Simulation summary

tetragonal HfTiRuFe (space group P4mm, #99); RPA@r2SCAN; formation energy: -0.52 eV/atom
triclinic KGaBr6 (space group P1, #1), uniaxial strain ∥ [001]: -3%; r2SCAN; calculated band gap: 2.44 eV